Computed values

With hybrid DFT (HSE06), we obtain for the P-O pair (P_Si–O_N) in beta-N4Si3 in P63/m, no. 176 (charge -1, spin 1/2, on the N site with 3 Si at a mean 1.73 Å, about C1 symmetry, nucleus: N with 2 Si at 1.64 to 1.65 Å, 2.45 Å from the atom with the most spin) (remark: this charge is never the stable one) a p-orbital spin population in the atom's PAW sphere of 0.059 electrons.

With DFT (r2SCAN), we obtain for a Ga atom (bonded to 4 O; 3.77 Å from the defect) at an O vacancy (charge +2; the missing O was bonded to 1 In, 1 Ga and 2 Zn; nearest metals Ga at 2.4 Å, In at 2.5 Å, Zn at 2.5 Å, Zn at 2.8 Å and Ga at 3.2 Å) in a-InGaZnO4 at a low density of 5.53 g/cm³ (remark: not checked against measurements; a learned potential made the glass; without the cell's charged background, about 0.2 eV higher per unit of positive charge; with the core hole its sign may differ) a Ga 1s binding energy shift without final-state effects, relative to the Ga average in the defect-free film of 0.04 eV and an initial-state ΔBE(Ga 1s) vs. the same atom without the defect of 0.23 eV.

With hybrid DFT (HSE06), we obtain for the vacancy-O pair (V_C–O_C) in cubic diamond (C) (charge -1, spin 3/2, about Cs symmetry, nucleus: C with 4 C at 1.54 to 1.55 Å, 6.1 Å from the atom with the most spin, mean of 2 alike) (remark: the ground state is unsure) a ¹³C hyperfine tensor eigenvalue with the smallest absolute value of 9.01 MHz, a ¹³C hyperfine tensor eigenvalue with the second-largest absolute value of 9.06 MHz, a principal ¹³C hyperfine coupling constant of largest magnitude of 13.1 MHz and a core spin-polarisation contribution to the ¹³C Fermi contact term of -1.20 MHz.

With r²SCAN on r²SCAN+rVV10 geometries, we obtain for a substrate-free ZrO2 film with a thickness of 8 cation layers, cut parallel to the (101) plane of the polar Pca21 crystal (polar axis along c, 2 O per surface replaced by 2 F each, per 37 Å² cell) (remark: not checked against measurements; includes the effect of the field from its faces' net charge; it may have no barrier to the lower form; only metastable) a surface excess energy per unit area, averaged over the top and bottom surfaces and referenced to the crystal and free HF and H2O at 0 K of -0.308 J m-2, an energy measured from bulk monoclinic (P21/c) and reservoirs of free HF and H2O at 0 K of -39.2 meV per cation and a total-energy change per oxygen atom of the bare film replaced by 2 F, with uptake of HF and release of H2O (exothermic if negative) of -2.557 eV.

Calculations on the aqueous cleavage of the Ge-Si bond of GeH2(OH)-SiH3 (a cluster model of SiGe) by water (3 further explicit waters, in pure water, direct path with no adduct) with ωB97M-V/SMD//B3LYP-D4 (remark: this method missed its lab check) yield an E_elec(RC) rel. to isolated reactants of -28.9 kJ mol⁻¹, an electronic energy of the first transition state relative to the separated reactants (Ge-O forms, Ge-Si breaks and H transfer) of 130.5 kJ/mol, a relative electronic energy of the bond-cleaved intermediate with a new group on the central atom (separated reactants as zero) of 114.4 kJ mol⁻¹, a TS2 electronic energy (2 × H transfer, vs. free reactants) of 122.1 kJ mol⁻¹ and an electronic energy of the product complex relative to the isolated reactants of -42.1 kJ mol⁻¹.

Calculations on the intrinsic stacking fault on (111) in GaP in F-43m (under 3% tensile strain along the plane's normal, counting the work against that constant stress, repeated every 45 Å) with HSE06 on r²SCAN geometries (remark: not checked against measurements) yield a calculated band-gap shrinkage of 0.026 eV, a valence band maximum relative to that of the perfect crystal of 0.021 eV, a conduction band offset relative to the perfect crystal (positive upward) of -0.005 eV and a calculated Eg without the fault of 2.198 eV.

With DFT (r2SCAN), we obtain for an O atom (bonded to 1 Ga and 3 Zn at 1.84 to 2.18 Å) in amorphous Ga-Zn mixed oxide with a molar Ga-to-Zn ratio of 2:1 (quenched structure 1, no defects) (remark: such values missed their lab check; a learned potential made the glass) a ¹⁷O quadrupolar coupling constant C_Q of -3.69 MHz and an asymmetry parameter η of the electric field gradient tensor of 0.79.

Calculations on interstitial Zn (Zn_i) in macedonite (O3PbTi) (using elemental reference phases for the atomic chemical potentials) with rev-vdW-DF2 with HSE06 band edges (remark: a lower state may be missing; not checked against measurements) yield a defect formation energy at mid-gap of 1.33 eV and a favored charge state for the Fermi level at the gap center of 2 e.

With r²SCAN+rVV10//rev-vdW-DF2, we obtain for the RuF5 + AlH3 → AlH3F + RuF4 reaction with all species adsorbed on Al-terminated RuAl(100) (remark: the same calculation in rev-vdW-DF2 missed its lab check) an activation barrier with respect to the separately adsorbed reactants of 0.93 eV.

With ωB97M-V/SMD//B3LYP-D4, we obtain for the oxidation of the Si-Si bond in the silicon cluster model SiH(OH)2-SiH3 by H2O2 in aqueous solution (with 3 extra water molecules treated explicitly, 1 mol L⁻¹ etchant, oxidation via a multistep mechanism) (remark: this method missed its lab check) an electronic part (gas phase) of the Gibbs activation barrier at 25 °C of -31.6 kJ mol⁻¹, a continuum solvation component of the Gibbs free energy barrier at 25 °C of 72.0 kJ mol⁻¹, a ΔZPE term of the free-energy barrier ΔG‡ at 25 °C of 3.5 kJ mol⁻¹, a thermal enthalpy contribution to the Gibbs free energy of activation at 25 °C of -3.6 kJ mol⁻¹ and a −TΔS contribution to ΔG‡ at 25 °C of 58.4 kJ mol⁻¹.

With rev-vdW-DF2//r²SCAN+rVV10, we obtain for bis(ethylcyclopentadienyl)ruthenium adsorbed on a full inhibitor layer of bis(dimethylamino)dimethylsilane (bound by SiMe2(NMe2)2 + H* → SiC4H12N* + C2H7N; 0.7 per nm²) on methylated amorphous SiO2 (a model of SiOCH), with 2.8 Si-CH3 and 1.4 OH per nm² (1.45 nm² cell) (remark: not checked against measurements; one patch of a glass that a learned potential made; the slab may have a lower form) a molecular ΔE_ads (negative for binding) of -0.70 eV.

Calculations on Hf-site Y (Y_Hf) in polar orthorhombic HfO2 in Pca21, no. 29 (spin state with total moment 1 μB for defect charge 0 and 0 μB for defect charge -1) with hybrid DFT (HSE06) (remark: the same atoms are lower as another defect; such energies were too low in their lab check) yield a vertical transition energy for radiative electron capture, initial charge state 0 of 4.11 eV and a Franck-Condon photoionization energy for hole release from charge 0 of 1.98 eV.